Calculated properties

amorphous Al64Si36 oxynitride with 16% N by r2SCAN with HSE06's shift (remark: a learned potential made the glass) -> calculated E_g (Tauc) 5.68 eV, n at 633 nm 1.692
amorphous Hf0.59Ta0.34Ba0.07O2.1 by r2SCAN with HSE06's shift (remark: a learned potential made the glass) -> calculated E_g (Tauc) 4.99 eV, n at 633 nm 2.068
amorphous Te0.56Ge0.24In0.2 by r2SCAN with HSE06's shift (remark: a learned potential made the glass; this method failed a lab check: Tauc gap, between like materials) -> calculated E_g (Tauc) 0.550 eV
amorphous ZrTiHfOx (Zr:Ti:Hf = 42:30:28) by r2SCAN with HSE06's shift (remark: a learned potential made the glass) -> calculated E_g (Tauc) 4.35 eV, n at 633 nm 2.212
amorphous Ti0.46Nb0.32Ta0.22O2.27 by r2SCAN with HSE06's shift (remark: a learned potential made the glass) -> calculated E_g (Tauc) 4.14 eV, n at 633 nm 2.259
amorphous Al0.72Mg0.23Nb0.05O1.44 by r2SCAN with HSE06's shift (remark: a learned potential made the glass) -> calculated E_g (Tauc) 4.45 eV, n at 633 nm 1.713
amorphous Ti0.29Ga0.21Pb0.19Te0.31O1.71 by r2SCAN with HSE06's shift (remark: a learned potential made the glass) -> calculated E_g (Tauc) 3.81 eV, n at 633 nm 2.150
amorphous Si0.72B0.28O1.86 by r2SCAN with HSE06's shift (remark: a learned potential made the glass) -> calculated E_g (Tauc) 8.07 eV, n at 633 nm 1.469
amorphous Zr0.36Al0.26Nb0.23Y0.15O1.91 by r2SCAN with HSE06's shift (remark: a learned potential made the glass) -> calculated E_g (Tauc) 4.53 eV, n at 633 nm 2.077
amorphous Ba0.39Si0.35Al0.26O1.48 by r2SCAN with HSE06's shift (remark: a learned potential made the glass) -> calculated E_g (Tauc) 5.82 eV, n at 633 nm 1.667
amorphous HfSiOx (Hf:Si = 84:16) by r2SCAN with HSE06's shift (remark: a learned potential made the glass) -> calculated E_g (Tauc) 5.68 eV, n at 633 nm 1.976
amorphous Si0.58Al0.29Y0.13O1.79 by r2SCAN with HSE06's shift (remark: a learned potential made the glass) -> calculated E_g (Tauc) 6.61 eV, n at 633 nm 1.578
amorphous Te0.53Se0.33Si0.14 by r2SCAN with HSE06's shift (remark: a learned potential made the glass; this method failed a lab check: Tauc gap, between like materials) -> calculated E_g (Tauc) 0.883 eV
Si13.4B13.1Al10.8O62.7 glass by r2SCAN with HSE06's shift (remark: a learned potential made the glass) -> calculated E_g (Tauc) 7.01 eV, n at 633 nm 1.517
amorphous Hf54La32Ti14 oxide by r2SCAN with HSE06's shift (remark: a learned potential made the glass) -> calculated E_g (Tauc) 4.67 eV, n at 633 nm 2.062
amorphous Pb46W40Te14 oxide by r2SCAN with HSE06's shift (remark: a learned potential made the glass) -> calculated E_g (Tauc) 3.86 eV, n at 633 nm 2.115
amorphous Pb25La7Te68 oxide by r2SCAN with HSE06's shift (remark: a learned potential made the glass) -> calculated E_g (Tauc) 3.47 eV, n at 633 nm 2.184
amorphous Si91Sr9 oxynitride with 67% N by r2SCAN with HSE06's shift (remark: a learned potential made the glass) -> calculated E_g (Tauc) 4.74 eV, n at 633 nm 1.881
amorphous hafnium aluminum zirconium oxynitride (Hf0.4Al0.35Zr0.25O0.783N0.695) by r2SCAN with HSE06's shift (remark: a learned potential made the glass) -> calculated E_g (Tauc) 3.53 eV, n at 633 nm 2.322
amorphous zirconium hafnium oxynitride (Zr0.88Hf0.12O1.556N0.296) by r2SCAN with HSE06's shift (remark: a learned potential made the glass) -> calculated E_g (Tauc) 3.83 eV, n at 633 nm 2.343
amorphous Al0.35Si0.35B0.18Mg0.12O1.61 by r2SCAN with HSE06's shift (remark: a learned potential made the glass) -> calculated E_g (Tauc) 6.27 eV, n at 633 nm 1.567
amorphous Zr0.75Ba0.14Al0.11O1.81 by r2SCAN with HSE06's shift (remark: a learned potential made the glass) -> calculated E_g (Tauc) 5.22 eV, n at 633 nm 2.080
amorphous Te0.34Ge0.33Se0.33 by r2SCAN with HSE06's shift (remark: a learned potential made the glass; this method failed a lab check: Tauc gap, between like materials) -> calculated E_g (Tauc) 0.890 eV
amorphous Te0.58Se0.22As0.1Ge0.1 by r2SCAN with HSE06's shift (remark: a learned potential made the glass; this method failed a lab check: Tauc gap, between like materials) -> calculated E_g (Tauc) 0.886 eV